Calculations on La1 Rh1 Sn2(100) surface (space group Cmcm) (outermost layer La1 Rh1 Sn2, subsurface La1 Rh1 Sn2) with DFT-r2SCAN yield an isotropic part of the surface stress tensor (positive for tension) of 1.3 N/m.